DFT results

| Compound | Symmetry | Case | Theory | Remark | Result |
|---|---|---|---|---|---|
| WV<sub>3</sub>Si<sub>2</sub>C<sub>6</sub> | P3m1 | P3m1 order with 8% unlike pairs | DFT-PBEsol | - | energy of formation 0.18 eV per atom |
| HfTiSe4 | P-1 | - | rVV10 | doubtful: the cells may differ in a second way, such as a distortion that only some of them made, so their differences needn't come from the stated change | calculated band gap 0.00 eV |
| CaSiCl<sub>6</sub> | Fm-3m | - | DFT-r2SCAN | - | mean electron mass 0.48 electron masses |
| WNb<sub>6</sub>TaC<sub>4</sub> | P3m1 | - | DFT-HSE06 | - | volume 13.7 Å³ per atom |
| ordered CdGe<sub>0.5</sub>Si<sub>0.5</sub>N<sub>2</sub> | I-4 | - | DFT-r2SCAN | - | volume 12.5 Å³ per atom |
| V<sub>2</sub>B | I4/mcm | at 20 GPa | DFT-r2SCAN | - | change in volume -6.625 % |
| CdAgCuGeSe<sub>2</sub>Te<sub>2</sub> | P1 | - | PET-MAD-S 1.6 (machine-learned potential) | - | bulk modulus 49 GPa |
| Mn4AgAl5 | P4/mmm | - | DFT-PBEsol | - | density of states within about 0.2 eV of the Fermi level 0.487 states/eV per atom; spin polarisation near the Fermi level -33.59 %; largest spin moment on one atom 2.233 μB; magnetocrystalline anisotropy (positive for an easy axis) 0.117 meV/atom; magnetocrystalline anisotropy per volume (positive for an easy axis) 1.399 MJ/m³; orbital moment of the most magnetic element 0.030 μB |
| Au<sub>2</sub>Cr | I4/mmm | - | DFT-PBEsol | - | lattice constant a 3.395 Å; lattice constant c 8.437 Å; density 15.22 g/cm³; mean distance to the nearest neighbour 2.765 Å |
| IrNi6Ag | P4/mmm | - | PBEsol+DMFT | - | largest lasting moment of a d shell in the paramagnet 0.402 μB; largest instantaneous moment of a d shell 1.054 μB; mass enhancement of the quasiparticles 1.850 |
| Zr<sub>2</sub>NaCl<sub>6</sub> | P-31m | on the lattice of NaTi2Cl6 | TASK | - | density of states within about 0.2 eV of the Fermi level 1.058 states/eV per atom |
| SnPbTe<sub>2</sub> | Pmmm | - | DFT-r2SCAN | - | energy relative to the Pmm2 order 1.067 meV/atom |
| Al<sub>7</sub>Co<sub>5</sub> | Amm2 | - | MACE-MPA-0 (machine-learned potential) | - | lowest optical phonon at the zone centre (negative if imaginary) 78.03 cm⁻¹ |
| In<sub>3</sub>SiSn<sub>4</sub> | Cmmm | - | DFT-PBEsol | doubtful: the k-mesh, or the interpolation on it, may be too coarse | density of states within about 0.2 eV of the Fermi level 0.439 states/eV per atom |
| InAl3P2Sb2 | Cmm2 | - | B3PW91 | - | volume 26.0 Å³ per atom |
| Ru<sub>8</sub>Ta | I4/mmm | +0.5% uniaxial strain along [001] | DFT-PBEsol | - | volume 13.9 Å³ per atom |